First-principles data

Ge2SbSe3 [P21/m], sheet, 2 layers
functional: r2SCAN+rVV10
work function: 5.2 eV

Co₆Al₅Ge(010) slab [Cmmm, #65], 6.0 Å film
functional: HSE06
remark: doubtful
work function: 4.4 eV